Calculated properties

Calculations on NaBiCuBr5 (space group C2/c) with r2SCAN+rVV10 yield a Bi quadrupolar coupling constant CQ (absolute value) of 160 MHz, a highest Bi NQR frequency of 26.4 MHz, an EFG Vzz (Cu) of 0.90 ×10²¹ V/m², a Cu-site field-gradient asymmetry parameter of 0.10, a Cu quadrupolar coupling constant CQ (absolute value) of 4.80 MHz and a highest Cu NQR frequency of 2.40 MHz.
With r2SCAN+U+rVV10, we obtain for monoclinic CsYCoCl₆ (space group No. 5) an average atomic basin volume of cesium from Bader analysis of 38.9 Å³, an average atomic basin volume of yttrium from Bader analysis of 13.9 Å³, an average atomic basin volume of cobalt from Bader analysis of 10.7 Å³ and an average atomic basin volume of chlorine from Bader analysis of 32.8 Å³.
Calculations on monoclinic W(BO₃)₂ (space group No. 12) with r2SCAN+rVV10 yield a calculated lowest direct energy gap with spin–orbit effects of 1.88 eV.
With DFT-r2SCAN, we obtain for orthorhombic CaCoNi (space group No. 74) a ρλ along the worst axis of 19.5 ×10⁻¹⁶ Ω m² and a spin polarisation of the current of 27 %.